Task: estimate the r2SCAN result for interfacial Al at coincident Ru(0001)/TiN(001) (most compressed Ru site substituted (one solute per 1.01 nm²), 16:11 commensurate cells, misorientation 4.3°, TiN strains 3.1% and -0.2%) (remark: not checked against measurements; an idealized interface, with no sites tried inside the TiN).
Answer: E_seg relative to a substitutional site in bulk Ru (negative if bound) -0.42 eV